Calculated properties

monoclinic Hf2Mo7O28Y2 (#15) by r2SCAN meta-GGA => volume per atom 16.8 Å^3/atom